Calculated properties

- Zn$_{3}$Co (space group P6$_{3}$/mmc): r2SCAN, by a search for non-collinear orders total magnetic moment allowing for noncollinear order 0.00 μB per formula unit